## the reaction cyclo[CH2CH2CH2CHCHCH]* → chd* + H* on Mo(321), chd: 1,3-cyclohexadiene
rev-vdW-DF2 results
C-H bond length in the transition state (breaking bond): 1.50 Å
ν_imag of the transition state (magnitude, slab frozen): 806 1/cm
q_Bader(ads) at the TS: -0.75 e
ZPE difference between transition state and initial state: -0.13 eV